HSE (33% exact exchange) defect energies in mass action gives GaSb containing 10^19.4 Zn atoms/cm³, grown at 500 °C and anion richness 0.65 (0 = anion-poor, 1 = anion-rich) a log₁₀(p/cm⁻³) of 19.40, a log₁₀(compensating charge density/cm⁻³) of 13.56 and a μ − μ_sat of -0.442 eV.
VASP (PBEsol) gives gallium-doped germanium grown at 850 °C with a dopant concentration of 10^20.07 cm⁻³ a log₁₀(p/cm⁻³) of 20.07.
Our DFT code (r2SCAN) predicts that BAs, doped with 10^19.43 cm⁻³ Be, grown at 900 °C with anion share 0.25 has a log₁₀(p/cm⁻³) of 19.43, an acceptor ionization energy E_A of 0.0464 eV and a μ − μ_sat of -0.0452 eV.
VASP (PBEsol with hybrid band edges) gives aluminum-doped 4H-SiC with a doping concentration of 10^20.5 cm⁻³, grown at 1600 °C and anion share 1 a log₁₀(p/cm⁻³) of 17.50, an acceptor ionization energy E_A of 0.354 eV, a log₁₀(compensating charge density/cm⁻³) of 19.33 and a μ − μ_sat of 0.606 eV.
VASP (PBEsol with hybrid band edges) predicts that WS₂ containing 10^17.6 Nb atoms/cm³, grown at 1100 °C and anion richness 0.8 (0 = anion-poor, 1 = anion-rich) has a log₁₀(p/cm⁻³) of 16.70 and a μ − μ_sat of -1.49 eV.
HSE (33% exact exchange) defect energies with PBEsol corrections in mass action predicts that GaAs containing 10^16.6 Mg atoms/cm³, grown at 700 °C and anion richness 0.5 (0 = anion-poor, 1 = anion-rich) has a log₁₀(p/cm⁻³) of 16.59.
Our DFT code (r2SCAN) gives WSe₂ containing 10^20.7 Nb atoms/cm³, grown at 1100 °C and anion richness 0.5 (0 = anion-poor, 1 = anion-rich) a log₁₀(p/cm⁻³) of 20.70, an acceptor ionization energy E_A of 0.0823 eV and a μ − μ_sat of -0.265 eV.
HSE (33% exact exchange) defect energies in mass action gives CuI, doped with 10^16 cm⁻³ Na, grown at 350 °C with anion share 0.69 a log₁₀(p/cm⁻³) of 19.93, a log₁₀ of the solubility C_sol in cm⁻³ of 14.64 and a μ − μ_sat of 0.169 eV.
Our DFT code (r2SCAN) predicts that ZnTe, doped with 10^17.9 cm⁻³ P, grown at 750 °C with anion share 0.55 has a log₁₀(p/cm⁻³) of 18.05, an acceptor ionization energy E_A of 0.0447 eV and a μ − μ_sat of -0.694 eV.
VASP (PBEsol) predicts that a crystal of SnO with sodium doping of 10^19.9 per cm³, thermally annealed at 275 °C following 700 °C growth at anion share 1 under hydrogen at 10^−2.5 bar (remark: hydrogen from H2 or its compound with the anion, whichever gives it the lower chemical potential) has a log₁₀(p/cm⁻³) of 19.95, an acceptor ionization energy E_A of 0.0606 eV, a log₁₀(compensating charge density/cm⁻³) of 15.63 and a μ − μ_sat of 0.0941 eV.
VASP (PBEsol with hybrid band edges) predicts that a 4H-SiC crystal grown in hydrogen (10^−1 bar, 1700 °C, anion share 1) with Al incorporated at 10^18.3 cm⁻³ and then heat-treated at 1200 °C (remark: hydrogen from H2 or its compound with the anion, whichever gives it the lower chemical potential) has a log₁₀(p/cm⁻³) of 16.09, a log₁₀(compensating charge density/cm⁻³) of 13.82 and a μ − μ_sat of -0.941 eV.
Our DFT code (r2SCAN) predicts that AlSb, doped with 10^18.5 cm⁻³ Zn, grown at 520 °C with anion share 0.6 has a log₁₀(p/cm⁻³) of 18.45, an acceptor ionization energy E_A of 0.0334 eV and a μ − μ_sat of -0.561 eV.
VASP (PBEsol with hybrid band edges) predicts that silicon containing 10^16.1 In atoms/cm³ and 10^20 Sn atoms/cm³ as grown in a 10^0 bar hydrogen ambient at 610 °C has a log₁₀(p/cm⁻³) of 16.07, an acceptor ionization energy E_A of 0.0977 eV, a log₁₀(compensating charge density/cm⁻³) of 12.18 and a μ − μ_sat of 0.364 eV.
Our DFT code (r2SCAN) predicts that SnSe containing 10^19.62 Li atoms/cm³, grown at 570 °C and anion richness 1 (0 = anion-poor, 1 = anion-rich) has a log₁₀(p/cm⁻³) of 20.19, a log₁₀(compensating charge density/cm⁻³) of 14.63, a log₁₀ of the solubility C_sol in cm⁻³ of 20.21 and a μ − μ_sat of -0.133 eV.
VASP (PBEsol) gives GaAs, doped with 10^20.7 cm⁻³ Zn, grown at 900 °C with anion share 0.72 a log₁₀(p/cm⁻³) of 20.70, a log₁₀ of the solubility C_sol in cm⁻³ of 20.86 and a μ − μ_sat of -0.120 eV.
HSE (33% exact exchange) defect energies in mass action predicts that SnS containing 10^19.2 Na atoms/cm³, grown at 670 °C and anion richness 1 (0 = anion-poor, 1 = anion-rich) has a log₁₀(p/cm⁻³) of 19.73, a log₁₀(compensating charge density/cm⁻³) of 15.49, a log₁₀ of the solubility C_sol in cm⁻³ of 20.17 and a μ − μ_sat of -0.289 eV.